Computed values

Hf3N in P6322, #182, Zr atom occupying a Hf lattice site (Zr_Hf), 1 of 18 replaced by r²SCAN => DOS near EF (about ±0.4 eV) 0.454 states/eV per atom
NbSeO5 in P1, #1, Bi atom occupying a Nb lattice site (Bi_Nb) (6-fold site), 1 of 4 replaced by r²SCAN => lattice parameter a 5.229 Å, cell length b 5.676 Å, c-axis lattice parameter 7.393 Å, average distance from the impurity site to the 6 nearest atoms 2.129 Å, ΔV/V (per-atom volumes) 0.179 %
Ca2PdNi3As4 in P-4m2, #115, Au atom occupying a Pd lattice site (Au_Pd), 1 of 4 replaced by r²SCAN => DOS near EF (about ±0.4 eV) 0.507 states/eV per atom
tungsten digermanide in Pnma, #62 by GGA-PBEsol => volume 15.6 Å³ per atom
HoOH in F-43m, #216, N atom occupying an O lattice site (N_O), with 25% nitrogen by PBEsol+U => total magnetic moment per cell 15 μ_B, maximum site-projected spin moment 3.918 μ_B
Ti2Sn3S6Se4 in P-1, #2, Cl atom occupying a S lattice site (Cl_S) (next to 1 Ti), 1 of 12 replaced by r²SCAN+rVV10 => DOS near EF (about ±0.4 eV) 0.128 states/eV per atom
YNiCuSi2 in I-4m2, #119, (100) surface, d_slab = 9.8 Å by r²SCAN+rVV10 => specific surface energy 2.09 J/m^2
RbK4CuO2Se in P4/mmm, #123, neutral Rb monovacancy (V_Rb), 36-atom supercell by TASK => total magnetic moment per cell 0.999 μ_B, maximum site-projected spin moment 0.139 μ_B
Sr2Au3Zn4Sn in P-4m2, #115 by rev-vdW-DF2 => DOS near EF (about ±0.4 eV) 0.433 states/eV per atom
Te4O9 in R-3, #148, As atom occupying a Te lattice site (As_Te) (6-fold site), 1 of 8 replaced by EV93 => maximum site-projected spin moment 0.061 μ_B
Y6AsP4Bi in C2/m, #12 by GGA-PBEsol => heat of formation -1.50 eV atom⁻¹
Mn2Fe5Co in P3m1, Zn substituting for Mn (next to 6 Fe and 6 Mn), 25% Zn by GGA-PBEsol => DOS near EF (about ±0.4 eV) 1.253 states/eV per atom, spin polarisation in the vicinity of the Fermi level 1.33 %, total magnetic moment per cell 0.809 μ_B, maximum site-projected spin moment 1.098 μ_B
Ca3Ni7B2 in C2/m, Co substituting for Ni (12-fold site), 1 in 21 by r²SCAN => lattice parameter a 8.846 Å, cell length b 5.094 Å, c-axis lattice parameter 7.618 Å, average distance from the impurity site to the 2 nearest atoms 1.963 Å, ΔV/V (per-atom volumes) -0.109 %
La4PdAg3 in Pmm2, #25, neutral Ag antisite on the La site (Ag_La) (next to 3 Ag and 4 Pd), 32-atom supercell by GGA-PBEsol => DOS near EF (about ±0.4 eV) 0.955 states/eV per atom
Ge3Te4 in C2/m, (001) surface, 12.4 Å film by GAM => DOS near EF (about ±0.2 eV) 0.398 states/eV per atom
Sr3FeN3 in P63/m, #176, neutral Li interstitial (Li_i), 28-atom supercell by HSEsol => total magnetic moment per cell 0.028 μ_B, maximum site-projected spin moment 2.580 μ_B
ordered ZnSe0.25S0.75 in Cm, #8 by PET-OMat-S (machine-learned potential) => G_VRH 31.33 GPa, Hill Young's modulus EH 80.82 GPa, Poisson's ratio (Hill) 0.290, longitudinal sound speed in the polycrystalline material 4.959 km s⁻¹, polycrystalline transverse sound velocity 2.697 km s⁻¹, θD from elastic constants 324.4 K
KNaTeBr6 in P312, #149, (11-20) surface, d_slab = 3.7 Å by HISS (remark: doubtful: it includes the strain energy of another functional's geometry) => specific surface energy 0.30 J/m^2
Mg2Sn5 in P4/mbm by r²SCAN-L (remark: doubtful) => DOS near EF (about ±0.4 eV) 0.461 states/eV per atom
Au4In3Sn3Sb2 in Cm, neutral Sn-on-In antisite (site 3 of 3), 36-atom cell, from the pure elements by HSE (remark: doubtful: it includes the strain energy of another functional's geometry) => E_form 0.34 eV
dittmarite-type KH2MnPO5, (100) surface, d_slab = 8.5 Å by mTASK (remark: not the ground state) => magnetic moment per atom 0.50 μ_B/atom
SnSi3C2Ge2 in Fmm2, (110) surface, 9.8 Å film by DFT-LDA => ionization potential 4.76 eV
VRh7 in Fm-3m, neutral V vacancy, 32-atom cell, Rh-rich by r²SCAN => E_form 0.70 eV
TiNiAg in I4mm, #107, (110) surface, d_slab = 11.2 Å by r²SCAN => mean distance to the closest neighbouring atom 2.491 Å, slab thickness d between the centres of the outermost atoms 9.023 Å, closest atom–atom distance 2.324 Å